Computed values

Q: What does PBEsol give for Ni1 Y2 Zn1 [P4/mmm, #123]?
A: The elastic stiffness c13 is 54.73 GPa, the elastic stiffness c33 is 115.5 GPa, the elastic stiffness c44 is 34.02 GPa, the polycrystalline Poisson's ratio ν (Hill average) is 0.299, the v_L (polycrystal) is 4.513 km/s and the shear sound speed (polycrystalline) is 2.417 km/s.

Task: estimate the r2SCAN result for Fe7Pd [I4/mmm].
Answer: elastic stiffness c13 150.8 GPa, elastic stiffness c33 252.5 GPa, elastic stiffness c44 97.19 GPa, largest single-site spin moment (m_max) 2.991 μB, polycrystalline Poisson's ratio ν (Hill average) 0.323 and v_L (polycrystal) 5.749 km/s

Task: estimate the PBEsol result for TiCr2AlC2 [P63/mmc].
Answer: elastic stiffness c13 123.1 GPa, elastic stiffness c33 378.3 GPa, elastic stiffness c44 142.8 GPa, largest single-site spin moment (m_max) 0.644 μB, polycrystalline Poisson's ratio ν (Hill average) 0.197 and v_L (polycrystal) 8.316 km/s

Q: What does PBEsol give for RbLiCoSe2 [I-4m2] (on the lattice of RbLiCdSe2)?
A: The elastic stiffness c13 is 3.58 GPa, the elastic stiffness c33 is 23.25 GPa, the elastic stiffness c44 is 4.56 GPa, the largest single-site spin moment (m_max) is 2.246 μB, the polycrystalline Poisson's ratio ν (Hill average) is 0.215 and the v_L (polycrystal) is 2.586 km/s.

Q: What does PBEsol give for Bi2 O1 Sr5 Te1 [P4/mmm, #123]?
A: The elastic stiffness c13 is 19.05 GPa, the elastic stiffness c33 is 74.62 GPa, the elastic stiffness c44 is 17.90 GPa, the polycrystalline Poisson's ratio ν (Hill average) is 0.242, the v_L (polycrystal) is 3.556 km/s and the shear sound speed (polycrystalline) is 2.074 km/s.

Q: What does PBEsol give for Cu1 F6 Rb1 [R-3m, #166]?
A: The elastic stiffness c13 is 7.49 GPa, the elastic stiffness c33 is 40.26 GPa, the elastic stiffness c44 is 1.69 GPa, the polycrystalline Poisson's ratio ν (Hill average) is 0.392, the v_L (polycrystal) is 2.470 km/s and the shear sound speed (polycrystalline) is 1.041 km/s.

Q: What does HSE06 give for Au1 Ca1 Co1 Si2 [I-4m2, #119]?
A: The elastic stiffness c13 is 67.62 GPa, the elastic stiffness c33 is 190.5 GPa, the elastic stiffness c44 is 63.20 GPa, the largest single-site spin moment (m_max) is 1.936 μB, the polycrystalline Poisson's ratio ν (Hill average) is 0.244 and the v_L (polycrystal) is 5.128 km/s.

Q: What does r2SCAN give for Mg1 Ni5 Sn1 [P4/mmm, #123] (on the lattice of MgPd5Sn)?
A: The elastic stiffness c13 is 29.96 GPa, the elastic stiffness c33 is 60.60 GPa, the elastic stiffness c44 is 29.24 GPa, the largest single-site spin moment (m_max) is 0.622 μB, the polycrystalline Poisson's ratio ν (Hill average) is 0.238 and the v_L (polycrystal) is 3.171 km/s.

Q: What does r2SCAN give for In1 Si1 Ti2 [P4/mmm, #123] (on the lattice of Ti2InGa)?
A: The elastic stiffness c13 is 55.89 GPa, the elastic stiffness c33 is 189.6 GPa, the elastic stiffness c44 is 64.61 GPa, the polycrystalline Poisson's ratio ν (Hill average) is 0.316, the v_L (polycrystal) is 5.269 km/s and the shear sound speed (polycrystalline) is 2.735 km/s.

Q: What does r2SCAN give for Ni7Cu2 [P-31m]?
A: The elastic stiffness c13 is 120.7 GPa, the elastic stiffness c33 is 374.1 GPa, the elastic stiffness c44 is 76.17 GPa, the largest single-site spin moment (m_max) is 0.708 μB, the polycrystalline Poisson's ratio ν (Hill average) is 0.309 and the v_L (polycrystal) is 5.907 km/s.

Q: What does PBEsol give for YbTaO4 [I41/amd]?
A: The elastic stiffness c13 is 91.55 GPa, the elastic stiffness c33 is 275.8 GPa, the elastic stiffness c44 is 16.15 GPa and the polycrystalline Poisson's ratio ν (Hill average) is 0.387.

Task: estimate the r2SCAN result for Pt2 Sm1 Zn2 [P4/mmm, #123].
Answer: elastic stiffness c13 94.32 GPa, elastic stiffness c33 235.0 GPa, elastic stiffness c44 38.10 GPa, largest single-site spin moment (m_max) 5.567 μB, polycrystalline Poisson's ratio ν (Hill average) 0.348 and v_L (polycrystal) 3.713 km/s

Task: estimate the r2SCAN result for Fe1 Ir4 Mg3 [P4/mmm, #123].
Answer: elastic stiffness c13 134.8 GPa, elastic stiffness c33 248.1 GPa, elastic stiffness c44 117.1 GPa, largest single-site spin moment (m_max) 3.332 μB, polycrystalline Poisson's ratio ν (Hill average) 0.281 and v_L (polycrystal) 4.784 km/s

Q: What does r2SCAN give for Co1 Cu1 Ni2 Pt4 [P4mm, #99]?
A: The elastic stiffness c13 is 180.4 GPa, the elastic stiffness c33 is 284.7 GPa, the elastic stiffness c44 is 118.9 GPa, the largest single-site spin moment (m_max) is 2.220 μB, the polycrystalline Poisson's ratio ν (Hill average) is 0.316 and the v_L (polycrystal) is 4.695 km/s.

Q: What does LDA give for Mg5 Pb1 S1 Se5 [R3, #146]?
A: The elastic stiffness c13 is 37.02 GPa, the elastic stiffness c33 is 49.87 GPa, the elastic stiffness c44 is 13.27 GPa, the polycrystalline Poisson's ratio ν (Hill average) is 0.389, the v_L (polycrystal) is 3.901 km/s and the shear sound speed (polycrystalline) is 1.665 km/s.

Q: What does r2SCAN+D3(BJ) give for 1T-zirconium(IV) telluride?
A: The elastic stiffness c13 is 10.24 GPa, the elastic stiffness c33 is 36.32 GPa, the elastic stiffness c44 is 14.97 GPa and the polycrystalline Poisson's ratio ν (Hill average) is 0.197.

Q: What does r2SCAN give for Bi1 K2 Na1 [P63/mmc, #194]?
A: The elastic stiffness c13 is 5.72 GPa, the elastic stiffness c33 is 26.27 GPa, the elastic stiffness c44 is 7.56 GPa, the polycrystalline Poisson's ratio ν (Hill average) is 0.223, the v_L (polycrystal) is 2.864 km/s and the shear sound speed (polycrystalline) is 1.711 km/s.

Q: What does r2SCAN+D3(BJ) give for 1T-Lu2CCl2?
A: The elastic stiffness c13 is 13.95 GPa, the elastic stiffness c33 is 49.38 GPa, the elastic stiffness c44 is 7.30 GPa and the polycrystalline Poisson's ratio ν (Hill average) is 0.272.

Q: What does SOGGA give for Fe2NiZnP [P4/mmm] (remark: not the ground state)?
A: The elastic stiffness c13 is 30.97 GPa, the elastic stiffness c33 is 355.4 GPa, the elastic stiffness c44 is 3.16 GPa, the largest single-site spin moment (m_max) is 1.956 μB and the polycrystalline Poisson's ratio ν (Hill average) is 0.384.

Task: estimate the r2SCAN result for Ag1 Sc1 Se2 [P42/m, #84].
Answer: elastic stiffness c13 2.36 GPa, elastic stiffness c33 49.65 GPa, elastic stiffness c44 0.39 GPa and polycrystalline Poisson's ratio ν (Hill average) 0.360

Task: estimate the PBEsol result for SrScS2 [R-3m].
Answer: elastic stiffness c13 54.90 GPa, elastic stiffness c33 136.2 GPa, elastic stiffness c44 68.61 GPa, polycrystalline Poisson's ratio ν (Hill average) 0.233, v_L (polycrystal) 6.111 km/s and shear sound speed (polycrystalline) 3.605 km/s

Q: What does r2SCAN give for Mg2 S4 Si1 [P-3m1, #164]?
A: The elastic stiffness c13 is 31.64 GPa, the elastic stiffness c33 is 155.5 GPa, the elastic stiffness c44 is 31.38 GPa, the polycrystalline Poisson's ratio ν (Hill average) is 0.280, the v_L (polycrystal) is 6.350 km/s and the shear sound speed (polycrystalline) is 3.509 km/s.

Task: estimate the r2SCAN result for La1 S4 V1 [I41/a, #88].
Answer: elastic stiffness c13 50.62 GPa, elastic stiffness c33 84.86 GPa, elastic stiffness c44 19.17 GPa, polycrystalline Poisson's ratio ν (Hill average) 0.376, v_L (polycrystal) 4.851 km/s and shear sound speed (polycrystalline) 2.163 km/s

Task: estimate the PBEsol result for Al2 In2 Pb1 Sr1 Te8 [P422, #89].
Answer: elastic stiffness c13 14.91 GPa, elastic stiffness c33 65.15 GPa, elastic stiffness c44 14.96 GPa, polycrystalline Poisson's ratio ν (Hill average) 0.261, v_L (polycrystal) 2.900 km/s and shear sound speed (polycrystalline) 1.649 km/s